First-principles data

Task: estimate the GFN1-xTB (tight binding) result for ordered Si0.5Sn0.5 (R-3m) (biaxially strained by +2% in the (11-20) plane, cell otherwise fixed).
Answer: strain-induced change in total energy 10.06 meV/atom and average in-plane normal stress (+ tensile, − compressive) 2.779 GPa

Q: What does PET-OMAD-S (machine-learned potential) give for scheelite-type ZrSiO4 (biaxially strained by +2% in the (100) plane, cell otherwise fixed)?
A: The strain-induced change in total energy is 11.94 meV/atom and the average in-plane normal stress (+ tensile, − compressive) is 9.307 GPa.

Q: What does bond-order (force field) give for Cd3SeTe2 (I-4m2) (-3.6% uniaxial strain along [100], other dimensions held)?
A: The strain-induced change in total energy is 8.403 meV/atom and the uniaxial stress (tension positive) is -2.377 GPa.

Q: What does PBEsol give for 4H-ZnS (P63mc) (-0.75% biaxial strain in the (0001) plane)?
A: The strain-induced change in total energy is 1.235 meV/atom and the average in-plane normal stress (+ tensile, − compressive) is -1.196 GPa.